DFT results

## YTa$_{7}$Se$_{4}$ [Imm2], far configuration
r2SCAN+D3(BJ) results
d$_{min}$(Y–Y): 4.874 angstrom

## ZrWMoN$_{2}$ [Cc], neutral interstitial B atom, 30-atom supercell
HSE results
density of states within about 0.4 eV of the Fermi energy: 0.283 states/eV per atom